Within r2SCAN on HSE06 geometries, the complex formed by an Al-for-Hf substitution and a F-for-O substitution in ferroelectric orthorhombic hafnium oxide (charge -1, spin 1/2, on the O site with 3 Hf at a mean 2.10 Å, about C1 symmetry, nucleus: O with 4 Hf at 2.10 to 2.27 Å, 2.27 Å from the atom with the most spin) (remark: this charge is never the stable one; the electron may be partly the host's own) is found to have a ¹⁷O nuclear quadrupole coupling e²Qq/h of 1.09 MHz and a spin density integrated over the atom's Voronoi cell of 0.090 electrons.